DFT results

With r²SCAN+rVV10, we obtain for the etch step Br2(g) → Br (on a further Br) + Br (on the site's neighbour Br and a further Br), with none of the surface's bonds parted (the first reaction of Br2 near the Ge-Ge back bond of (*Ge)3GeBr) on Br-covered Ge(111) with one adatom bound to each topmost Ge (1.25 nm² surface cell) a change in surface-normal dipole per cell at the TS vs. the pre-reaction surface (outward positive) of -0.73 e Å, a charge q on the reacting Ge at the TS geometry by Hirshfeld partitioning of 0.09 e and an out-of-plane dipole change per cell with the reaction products still adsorbed (relative to the surface before reaction, positive outwards) of -0.51 e Å.
Calculations on the reaction Zr-O-H* + SiMe3(NMe2) → Zr-O-SiMe3* + HNMe2 (next cycle's ligand exchange; following O-H* + ZrCl4 → O-ZrCl3* + HCl and then O-ZrCl3* + H2O → O-ZrCl2(OH)* + HCl and then O-ZrCl2(OH)* + H2O → O-ZrCl(OH)2* + HCl and then O-ZrCl(OH)2* + H2O → O-Zr(OH)3* + HCl; the grafted Zr is bonded to one O and one OH of the surface) on α-cristobalite SiO2(101) with 4.9 single silanols per nm² (1.63 nm² cell) with r²SCAN+rVV10 yield an outward dipole moment change Δμ per cell after the reaction step, relative to the surface before it, excluding any gas-phase product of -0.07 e Å.